Calculated properties

At the HSEsol level, orthorhombic CuNi$_{2}$Ag$_{3}$Al$_{2}$ intermetallic (Pmm2) shows an electronic DOS in a window of about ±0.4 eV centered on the Fermi energy of 0.301 states/eV per atom. At the HSEsol level, the (101) facet of tetragonal tungsten germanide WGe$_{2}$ (I4/mmm) (9.2 Å thick layer) (remark: doubtful: it includes the strain energy of another functional's geometry) shows a γ$_{surf}$ of 1.94 J/m^2. At the TM level, monoclinic AcCN$_{2}$F (P2$_{1}$/m) shows a calculated widest DOS gap near the Fermi level E$_{F}$ of 3.482 eV and a calculated E$_{gap}$ (HOMO-LUMO) of 3.482 eV. According to HSE06, the point defect $\mathrm{Sn_{Zn}}$ (site 3 of 4) in rhombohedral Mg$_{3}$RhZn$_{8}$ intermetallic (R3m) (dopant: Sn, 12.5%) (remark: doubtful) has an electronic DOS in a window of about ±0.4 eV centered on the Fermi energy of 0.254 states/eV per atom.